- SiO$_2$/Si(001) interface (model 4), Si dangling bond (backed by three Si, a centre of the Pb family) near the interface, 1.3 Å on the Si side of interface 1, E$_F$ − E$_{VBM}$(Si) = 0, against free H$_2$ molecules: r²SCAN (remark: one site in one model; not checked against measurements) formation energy from the H-passivated site (charge 0) 1.11 eV, formation energy from the H-passivated site (charge -1) 1.83 eV